Task: estimate the r2SCAN + spin-orbit coupling result for LaP₃Si (P2₁/c, no. 14) (remark: The undoped crystal's own electrons and holes change the coefficient by 10 μV/K or more up to 10¹⁸ per cm³ at 900 K, and the second set's often at heavier doping and lower temperature too. Those values hang on the gap, and on giving electrons and holes the same relaxation time. r2SCAN usually makes a gap too narrow. HSE06 gives these bands a gap of 1.27 eV).
Answer: undoped Seebeck coefficient along the best-conducting direction at 900 K 35 uV/K

Task: estimate the HSE06 + spin-orbit coupling result for holes in the valence band of C₄H₁₄F₅N₂Sc (Ibam, no. 72) (remark: The holes are so heavy that they may hop rather than move in bands, which the calculation assumes).
Answer: maximum PF/τ at room temperature 9.3 ×10¹⁰ W/(m K² s), maximum PF/τ at 600 K 12 ×10¹⁰ W/(m K² s) and maximum PF/τ at 900 K 12 ×10¹⁰ W/(m K² s)

Q: What does r2SCAN with HSE06 band edges give for antisite La on the W sublattice in β-La₂O₆W (Wyckoff 4a (0.04, 0.38, 0.13), at the chemical potential limit that most favors the defect)?
A: The formation energy in the +3 charge state with the Fermi level at the valence band maximum is -0.14 eV, the formation energy in the +2 charge state with the Fermi level at the valence band maximum is 1.12 eV, the formation energy in the +1 charge state with the Fermi level at the valence band maximum is 2.65 eV, the formation energy in the -1 charge state with the Fermi level at the valence band maximum is 6.04 eV, the formation energy in the -2 charge state with the Fermi level at the valence band maximum is 7.90 eV and the formation energy in the -3 charge state with the Fermi level at the valence band maximum is 9.68 eV.

Task: estimate the HSE06 + spin-orbit coupling result for holes in the valence band of Al₄As₄SeZn (R3m, no. 160).
Answer: maximum PF/τ at room temperature 4.1 ×10¹⁰ W/(m K² s), maximum PF/τ at 600 K 16 ×10¹⁰ W/(m K² s) and maximum PF/τ at 900 K 32 ×10¹⁰ W/(m K² s)

Q: What does r2SCAN give for the 197Au Mössbauer spectrum of Ba2Pt3AuZn4 (P-4m2)?
A: The quadrupolar splitting for Au is 3.04 mm/s, the electric field gradient Vzz at Au is 28.6 ×10²¹ V/m² and the EFG asymmetry (Au) is 0.00.

Q: What does r2SCAN give for K₅O₆U (C2/m, no. 12)?
A: The U–O nearest-neighbor distance is 2.05 angstrom and the K–O nearest-neighbor distance is 2.64 angstrom.

Q: What does r2SCAN + spin-orbit coupling give for AcBr₆CsMn (P3̄1c, no. 163)?
A: The orbital moment of Mn for c-axis magnetisation is 0.012 Bohr magnetons and the Mn orbital moment for magnetization along [1 1̄ 0] is 0.012 Bohr magnetons.

Q: What does r2SCAN+rVV10 give for Cl₆HgNa₂Tl (R3, no. 146)?
A: The electric field gradient Vzz at Hg is 1.77 ×10²¹ V/m², the EFG asymmetry (Hg) is 0.02, the magnitude of the Hg quadrupole coupling constant is 16.6 MHz and the frequency of the uppermost Hg NQR line is 8.28 MHz.

Task: estimate the r2SCAN+U result for Ba₂CoO₆Sb (C2/m, no. 12).
Answer: pressure coefficient of the band gap dE_g/dP 13.9 meV/GPa, calculated bandgap volume deformation potential αV -1.65 eV, calculated derivative of the smallest direct gap with respect to ln V -1.66 eV, log-log slope of magnetic moment versus volume 0.02 and bulk modulus of elasticity 118 GPa

Q: What does r2SCAN give for AuNiZn (I4mm, no. 107)?
A: The electric field gradient Vzz at Au is 5.87 ×10²¹ V/m² and the EFG asymmetry (Au) is 0.00.

Task: estimate the G₀W₀@PBE result for Ag₂RbS₄Sb (P3₂21, no. 154) (geometry from r2SCAN plus rVV10 nonlocal correlation).
Answer: calculated Eg 1.84 eV

Q: What does r2SCAN give for amorphous Zr53Cu26Al21 (remark: a learned potential made the glass; the density missed its lab check)?
A: The modulus of elasticity is 73.958 GPa, the mean coordination by solid-angle shells is 12.117 and the mean bond length by solid-angle shells is 2.977 Å.

Task: estimate the GW (G₀W₀@HSE06) result for kesterite Cu₂MgSe₄Sn.
Answer: calculated Eg 1.28 eV

Task: estimate the r2SCAN + spin-orbit coupling result for n-type conduction in Ba₃ScTe₅ (P6₃/mcm, no. 193) (remark: The undoped crystal's own electrons and holes change the coefficient by 10 μV/K or more up to 10²¹ per cm³ at 300 K, up to 10²¹ at 600 K and up to 10²¹ at 900 K, and the second set's often at heavier doping and lower temperature too. Those values, of which some even have their sign reversed, hang on the overlap, and on giving electrons and holes the same relaxation time. r2SCAN can close a real gap. HSE06 gives these bands no gap).
Answer: thermopower at room temperature for a doping level of 1e+18 cm⁻³ -3 uV/K, thermopower at room temperature for a doping level of 1e+19 cm⁻³ -3 uV/K and thermopower at room temperature for a doping level of 1e+20 cm⁻³ -3 uV/K

Task: estimate the r2SCAN result for InMg₂O₆Ta (R3, no. 146).
Answer: root-mean-square displacement of magnesium along the c axis at 298 K 0.076 angstrom, rms thermal displacement of Mg atoms normal to the c axis at 298 K 0.071 angstrom, root-mean-square displacement of indium along the c axis at 298 K 0.065 angstrom, rms thermal displacement of In atoms normal to the c axis at 298 K 0.061 angstrom, root-mean-square displacement of tantalum along the c axis at 298 K 0.054 angstrom and rms thermal displacement of Ta atoms normal to the c axis at 298 K 0.055 angstrom

Task: estimate the r2SCAN result for O₈OsSr₄Ti (Cmmm, no. 65).
Answer: spin wave stiffness D 282 meV Å² and exchange stiffness 1.2 pJ/m